First-principles data

Task: estimate the SOGGA result for a (110)-oriented surface of quaternary Heusler SnCoFeTi (8.5-Å-thick slab) (remark: doubtful).
Answer: work function 4.54 eV

Q: What does HISS+SOC give for a (010)-oriented surface of GaPtSc [Pnma, No. 62] (8.7-Å-thick slab) (remark: doubtful: it includes the strain energy of another functional's geometry)?
A: The surface energy is 1.82 J/m2.

Q: What does PBEsol+D3(BJ) give for a (100)-oriented surface of BaH$_{2}$TeO$_{2}$F$_{4}$ [Pmn2$_{1}$, No. 31] (16.4-Å-thick slab)?
A: The electron affinity is 2.07 eV.

Task: estimate the HSE06 result for Ga$_{5}$Co$_{4}$Ca$_{2}$Ge [Cm, No. 8] (dopants on nearby sites) (remark: doubtful: it includes the strain energy of another functional's geometry).
Answer: interaction energy of the pair (negative for attraction) -0.052 eV

Q: What does r²SCAN give for InCdRbI$_{6}$ [P312, No. 149]?
A: The volume is 46.0 Å³/atom.

Q: What does LDA give for a phosphorus-on-selenium substitution (next to 3 Cd and 3 Pb) in CdPb$_{4}$Se$_{2}$Te$_{3}$ [Cm, No. 8] (1 out of 6) (remark: doubtful: it includes the strain energy of another functional's geometry)?
A: The substitution energy is 1.57 eV.

Q: What does PBEsol give for a neutral titanium-site vacancy (site 1 of 3) in MoTi$_{3}$Si$_{4}$ [Pm, No. 6] (relative to the pure elements, supercell of 32 atoms)?
A: The formation energy is 2.67 eV.

Task: estimate the r2SCAN+SOC result for a (110)-oriented surface of AgTi$_{2}$Zr$_{3}$ [P4/mmm, No. 123] (4.3-Å-thick slab).
Answer: calculated band gap 0.00 eV

Task: estimate the r²SCAN result for a gallium-on-carbon substitution in Sc$_{2}$C$_{3}$N$_{6}$ [R-3c, No. 167] (1 out of 12).
Answer: substitution energy 3.71 eV

Q: What does TASK give for scheelite-type praseodymium arsenate?
A: The magnetic moment is 0.33 μB/atom.

Q: What does SevenNet-0 (machine-learned potential) give for Ni$_{2}$Co$_{3}$Rh [Pm, No. 6]?
A: The volume is 11.5 Å³/atom.

Task: estimate the PBEsol result for In$_{3}$AgTi$_{4}$ [I4/mmm, No. 139].
Answer: density of states within about 0.4 eV of the Fermi level 1.023 states/eV per atom